Computed values

r2SCAN+U run on KMnO4 (Pnma) finished: formation energy per atom = -1.36 eV/atom [measured: formation enthalpy = -837.2 kJ/mol, or -1.446 eV/atom (298.15 K)]
r²SCAN run on CoPt₃ (Cmmm, no. 65) finished: formation energy per atom = -0.06 eV/atom
r2SCAN+rVV10 run on (310)-oriented Si₂OTeF₄ surface (Cmcm, no. 63) (remark: perhaps lowered by a distortion) finished: E_surf = 0.11 J/m²
RPBE run on WRu₂Os (Pmmn, no. 59) (remark: −1.03 eV on another face) finished: N adsorption energy (RPBE) = -0.66 eV
r2SCANh run on Ti₁₅Sn₄OsO₄₀ (P1̄, no. 2) finished: formation energy per atom = -2.92 eV/atom
r²SCAN run on BaMg₃GeN₄ (P1̄, no. 2) finished: shear modulus μ = 75 GPa, elastic modulus = 186 GPa
r2SCANh run on Ca7PtGa16Se16S16 (P2) finished: density ρ = 4.20 g/cm³, formation energy with respect to competing phases = 46 meV atom⁻¹
r2SCAN+rVV10 run on (210)-oriented C₃F₄ surface (Pbcn, no. 60) finished: E_surf = 0.17 J/m²
PBE0 run on Sr₃AcO₃N (Immm, no. 71) finished: volume = 18.3 Å³/atom
r²SCAN run on La₃MgAl₈ (P4̄m2, no. 115) finished: density ρ = 4.19 g/cm³, formation energy with respect to competing phases = 54 meV atom⁻¹, cohesive energy (E_coh) = 3.92 eV/atom, DOS at EF = 0.69 per eV per atom
r²SCAN run on FeB (Pnma) finished: formation energy per atom = -0.26 eV/atom [measured: FeB (orthorhombic, Pnma): formation enthalpy = -71.2 kJ/mol]
r²SCAN run on Sr₁₁Mg₂₄Sb₂₄ (R3̄, no. 148) finished: average vacancy-set energy = 2.00 eV
the study of doping limits (r2SCAN, against HSE06's band edges) run on Si₅O₄Se₆ (C222₁, no. 20) finished: p-type doping limit above the VBM = -1.18 eV
r2SCAN+U run on ZnFe₂(SeO₃)₄ (Pc, no. 7) finished: total magnetic moment per atom = 0.00 μB/atom
r²SCAN run on PrNiGa (Pnma) finished: volume = 19.2 Å³/atom
r2SCAN+rVV10 run on AlTaO4 (C2/m), (001) surface finished: electron affinity Eea calculated with a semilocal XC functional = 2.93 eV, semilocal ionization energy = 7.56 eV
r2SCAN+rVV10 run on PbSnF₈ (C2/m, no. 12) finished: density ρ = 6.23 g/cm³, formation energy with respect to competing phases = 23 meV atom⁻¹, cohesive energy (E_coh) = 3.73 eV/atom
r²SCAN run on Co₁₈Au₂₀Ge₃ (I4/mmm, no. 139) finished: formation energy per atom = 0.04 eV/atom
r²SCAN run on LaNiInH₂ (Amm2, no. 38) finished: calculated E_gap = 0.00 eV
r²SCAN run on TiW₂O₆ (P2₁/c, no. 14), spin polarization neglected finished: volume = 10.8 Å³/atom
r2SCAN+rVV10 run on W₃Te₄Se₂ (C2/c, no. 15) finished: incompressibility = 42 GPa
r2SCAN+rVV10 run on HgCd₂TeSe₂ (Cc, no. 9) finished: volume = 30.5 Å³/atom
r²SCAN run on Ni₄Th₃O₄ (I4/mmm, no. 139) finished: formation energy per atom = -2.21 eV/atom
RPBE run on In3Te2 (P-3m1), (0001) surface finished: ΔE_ads(CO) at the RPBE level = -0.01 eV